DFT results

Task: estimate the optB88-vdW result for half-Heusler HfPtGe in F-43m (+3.6% uniaxial strain along [001]) (remark: without LO-TO splitting).
Answer: maximum zone-center phonon frequency (no LO-TO splitting) 181 cm^-1

Q: What does DFT-r2SCAN give for SrAgSCl in No. 129 (uniaxial ε_[001] = +2.4%, ε_⊥ = 0)?
A: The computed direct gap E_g,dir is 1.581 eV.

Q: What does WC give for HfNiSi4 in R-3m (remark: doubtful: the average over energy may be far from the value at the Fermi level itself, and can even change the other way)?
A: The density of states within about 0.2 eV of the Fermi energy is 0.343 states/eV per atom.

Task: estimate the TPSS result for Co4HfV3 in No. 229 (remark: doubtful: it includes the strain energy of another functional's geometry).
Answer: energy relative to the composition-weighted average of CoV and CoHf in their Pm-3m forms 61.31 meV/atom

Task: estimate the MACE-MPA-0 (machine-learned potential) result for Nb5Mo3 in No. 123.
Answer: formation energy from the elements -0.10 eV/atom

Q: What does DFT-PBEsol give for GeSiO4 in No. 9?
A: The lowest optical phonon frequency at Γ (imaginary shown as negative) is 30.54 cm^-1, the ε_∞ (isotropic average) is 2.487 and the directionally averaged long-wavelength refractive index is 1.577.

Task: estimate the HSE06+BSE result for monoclinic AlNbO4 (uniaxial strain ε = +1.5% along [010]).
Answer: exciton binding energy (lowest direct state) 1.096 eV, excitation energy of the lowest-lying bright excitonic state 4.390 eV and refractive index at 589 nm including excitonic effects 2.088

Q: What does DFT-HSE06 give for TiVGeSi3 in No. 5?
A: The density of states within about 0.2 eV of the Fermi energy is 0.230 states/eV per atom.

Q: What does DFT-r2SCAN give for Mo3WO12 in No. 1 (biaxial ε_∥ = -1.5%, (001) plane) (remark: without LO-TO splitting)?
A: The maximum zone-center phonon frequency (no LO-TO splitting) is 1038 cm^-1.

Q: What does vdW-DF3-opt1 give for TaPt2S2Se4 in P3m1?
A: The density of states within about 0.2 eV of the Fermi energy is 0.292 states/eV per atom.

Q: What does r2SCAN+rVV10 give for PbTa2O6 in No. 123 (uniaxial strain ε = +1.5% along [001])?
A: The strain energy is 3.016 meV/atom and the tension-positive uniaxial stress is 4.525 GPa.

Q: What does MACE-MPA-0 (machine-learned potential) give for Nb3Co in Fm-3m?
A: The volume per atom is 16.2 Å^3/atom.